PBEsol predicts that Ta2TiNb3C6 (space group P3m1) has a volume of 14 A^3/atom.
PBEsol gives MgLi₈ (space group I4/mmm) a near-Fermi-level density of states (DOS, window half-width ≈ 0.2 eV) of 0.463 states/eV per atom.